Calculated properties

Formula	Case	Method	Remark	Core-level C 1s binding energy (from the vacuum level of the adsorbate-free surface, calibrated to one measured line) [eV]
amorphous SiO2 with 4.1 OH groups/nm²	C atom (in C2H7NSi; bonded to 3 H and N; one of 2 alike) of the adsorbed product of the step O-H* + O-SiH(NMe2)2* → (O)2SiH(NMe2)* + HNMe2 (earlier: SiH(NMe2)3 binds at O-H and loses NMe2 as HNMe2), areal coverage of 0.69 per square nanometer	r2SCAN ΔSCF on r2SCAN+rVV10 geometries	its lab check passed, but had no case like this; one small patch, and a learned potential made the glass; the surface is metastable, as it has a lower form; the product may have lower forms	291.43